DFT results

With AM05, we obtain for the (110) Sr3CaS4 surface (P4/mmm, no. 123) (slab thickness = 5.9 Å) (remark: doubtful: it includes the strain energy of another functional's geometry) a specific surface energy of 0.43 J/m^2. Calculations on a P_O center (2-fold site) in In2Ge2O7 (Fd-3m, no. 227) (1 out of 28) with HLE17 yield a net spin magnetisation per cell of 1.001 μB and a maximum local spin moment of 0.266 μB.